Cr2Rh3 (001) in I4/mmm, No. 139, d_slab = 9.1 Å
functional: PET-OMat-S (machine-learned potential)
specific surface energy: 2.10 J m-2

PuPt (001) in Cmcm, No. 63, d_slab = 4.2 Å
functional: PBEsol+SOC
specific surface energy: 1.46 J m-2

MgLaAu2Zn2 (11-20) in P-3m1, No. 164, d_slab = 4.5 Å
functional: vdW-DF3-opt1
remark: doubtful: it includes the strain energy of another functional's geometry
specific surface energy: 1.11 J m-2

Ca2ScO3 (001) in Immm, No. 71, d_slab = 4.9 Å
functional: MACE-MPA-0 (machine-learned potential)
specific surface energy: 0.77 J m-2

Na4SnSe4 (101) in P-42_1c, No. 114, d_slab = 10.8 Å
functional: vdW-DF3-opt1
remark: doubtful: it includes the strain energy of another functional's geometry
specific surface energy: 0.35 J m-2

Sc2Zr3N4 (10-10) in P-3m1, No. 164, d_slab = 5.6 Å
functional: MACE-MPA-0 (machine-learned potential)
specific surface energy: 2.14 J m-2

Cd4SnS4Se (11-20) in R3m, No. 160, d_slab = 7.8 Å
functional: r2SCAN
specific surface energy: 0.49 J m-2

Rh4Co (11-20) in R-3m, No. 166, d_slab = 6.6 Å
functional: PET-OMat-S (machine-learned potential)
specific surface energy: 2.28 J m-2

MnFe2CoNi2 (110) in P4mm, No. 99, d_slab = 3.5 Å
functional: HSEsol
remark: doubtful: it includes the strain energy of another functional's geometry
specific surface energy: 1.74 J m-2

In3Cu2Co2Sb3 (11-20) in P3m1, No. 156, d_slab = 4.1 Å
functional: PBEsol
specific surface energy: 0.82 J m-2

Zr2TiNbN4 (11-20) in P-6m2, No. 187, d_slab = 4.6 Å
functional: r2SCAN
specific surface energy: 2.54 J m-2

Au3In2Bi2 (001) in C2/m, No. 12, d_slab = 17.2 Å
functional: HSE12s
remark: doubtful: it includes the strain energy of another functional's geometry
specific surface energy: 0.19 J m-2

Pt3Bi4Te2 (10-10) in P31m, No. 157, d_slab = 6.1 Å
functional: HSE06
remark: doubtful: it includes the strain energy of another functional's geometry
specific surface energy: 0.62 J m-2

Mo2CrRuN4 (10-10) in P-3m1, No. 164, d_slab = 7.3 Å
functional: PBEsol
remark: doubtful: the reference from which the result counts may be unsound
specific surface energy: 1.92 J m-2

SrNi2Si in Pmmn, (100) surface, 4.0 Å film
functional: SG4
remark: doubtful: it includes the strain energy of another functional's geometry
specific surface energy: 1.43 J m-2

YCoGe2 (001) in Cmcm, No. 63, d_slab = 4.1 Å
functional: SevenNet-l3i5 (machine-learned potential)
specific surface energy: 1.02 J m-2

YbNi2Si2 (100) in I4/mmm, No. 139, d_slab = 5.8 Å
functional: r2SCAN
remark: doubtful
specific surface energy: 1.77 J m-2

MgPd5Al4 (110) in P4/mmm, No. 123, d_slab = 4.3 Å
functional: HSE06
remark: doubtful: it includes the strain energy of another functional's geometry
specific surface energy: 1.34 J m-2

Lu2Ge2O7 (110) in C2/m, No. 12, d_slab = 16.1 Å
functional: MACE-MPA-0+D3(BJ) (machine-learned potential)
specific surface energy: 1.21 J m-2

TlCl (001) in Fm-3m, No. 225, d_slab = 12.7 Å
functional: PET-MAD-S 1.6 (machine-learned potential)
specific surface energy: 0.07 J m-2

K2RuBr6 in C2/m, (110) surface, 11.7 Å film
functional: HSE06
specific surface energy: 0.05 J m-2

LaYAgZn (110) in P4mm, No. 99, d_slab = 7.7 Å
functional: HISS+SOC
remark: doubtful: it includes the strain energy of another functional's geometry
specific surface energy: 0.97 J m-2

Ti2TaC2N (10-10) in P-3m1, No. 164, d_slab = 10.6 Å
functional: PBEsol
specific surface energy: 3.78 J m-2

CoNi4Cu (101) in P4/mmm, No. 123, d_slab = 4.8 Å
functional: EAM (force field)
specific surface energy: 2.00 J m-2